DFT results

crystal	space group	case	functional	remark	result	experiment
YInSe₃ (010) surface	P2₁/m, monoclinic	8.3 Å film	HSE12	-	VBM depth below vacuum 6.6 eV	-
HfCrSi (001) surface	Pnma, orthorhombic	11.7 Å film	PBEsol	-	workfunction 4.3 eV	-
WPt2Ni	I4/mmm	(100) surface, 9.5 Å film	r2SCAN	-	workfunction 5.4 eV	-
YPd₆Zn₅	Cmmm, orthorhombic	-	PET-MAD-S 1.6 (machine-learned potential)	-	V/N 15 Å^3/atom	-
Ru4Ir5	I4/mmm	-	PET-OMAD-S (machine-learned potential)	-	lowest optical phonon frequency at Γ (imaginary shown as negative) 125.3 cm-1	-
ZrTiSnS₆	P3m1, trigonal	neutral vacancy on the Ti sublattice (V_Ti), 36-atom cell	rVV10	doubtful: the moment doesn't fit the electron count, so bands are partly filled on this k-mesh	net spin magnetic moment per cell 0.667 Bohr magnetons; largest atomic spin magnetic moment 0.106 Bohr magnetons	-
Ag₁₂AlSn₃	P4/mmm, tetragonal	-	r²SCAN+SOC	doubtful	electronic density of states near the Fermi level (within about 0.4 eV) 0.263 states/eV per atom	-
2H-TaS₂	P6₃/mmc, hexagonal	atomically thin sheet, 4 layers	LDA	doubtful: the average over energy may be far from the value at the Fermi level itself, and can even change the other way	electronic density of states near the Fermi level (within about 0.2 eV) 0.789 states/eV per atom	-
TlSe-type InGaTe₂	-	Co-on-In substitution (Co_In), 1 in 8	r2SCAN	doubtful: the cell's symmetry or starting geometry may have kept it from a lower structure	average bond length at the dopant site (10 nearest neighbors) 3.397 angstrom	-
CoNi3	C2/m	-	PBEsol+SOC	-	magnetic moment per atom 0.9 μB per atom	Co0.25Ni0.75 (alloy, Fm-3m): saturation moment per atom 0.89 μB
TaTi₃Rh₄Cu₁₆	P-43m, cubic	-	r2SCAN	-	calculated energy band gap 0.0 eV	-
RbCrSe₂ (11-20) surface	P-3m1, trigonal	7.6 Å film	r2SCAN	-	magnetic moment per atom 0.8 μB per atom	-
Mo3CoNi2Si3	Imm2	-	BEEF-vdW	-	electronic density of states near the Fermi level (within about 0.2 eV) 0.852 states/eV per atom	-
Zr2RuRh	Amm2	-	BLYP	-	E_f -0.8 eV atom⁻¹	-
La₃Pd₂Sn₄	C2/m, monoclinic	Lu-on-La substitution (Lu_La) (8-fold site), 1 in 12	PBEsol	-	electronic density of states near the Fermi level (within about 0.4 eV) 0.578 states/eV per atom	-
Hf₂WTiO₈	Imm2, orthorhombic	-	PET-OMat-S (machine-learned potential)	-	V/N 12 Å^3/atom	-
monoclinic ZrO₂	-	Mo-on-Zr substitution (Mo_Zr), 1 in 8	r2SCAN	doubtful	largest atomic spin magnetic moment 1.246 Bohr magnetons	-
CeSn₃S₈	Pm-3m, cubic	-	r2SCAN	-	E_f -0.4 eV atom⁻¹	-
Rb2PdF6	Fm-3m	(111) surface, 4.9 Å film	HSE06	-	VBM depth below vacuum 8.5 eV	-
Sn₃Ge₈Si	Cm, monoclinic	C-on-Ge substitution (C_Ge) (site 8 of 8), 1 in 24	PET-OMat-S+D3(BJ) (machine-learned potential)	-	energy of substitution 2.8 eV	-
B2 RuSi	-	-	HSE12s	-	electronic density of states near the Fermi level (within about 0.4 eV) 0.103 states/eV per atom	-
V₇Co₆ (10-11) surface	R-3m, rhombohedral	8.0 Å film	vdW-DF2	-	workfunction 4.7 eV	-
SnGe₇Si₄	Pm, monoclinic	neutral vacancy on the Ge sublattice (V_Ge) (site 2 of 7), 24-atom cell, from the pure elements	PET-OMat-S (machine-learned potential)	doubtful: a label or description may not fit the structure that was computed	formation enthalpy 2.3 eV	-
TiPt	-	(110) slab, about 8 Å thick, with Au for the outermost Pt	v2-sregTM	-	electronic density of states near the Fermi level (within about 0.2 eV) 1.083 states/eV per atom	-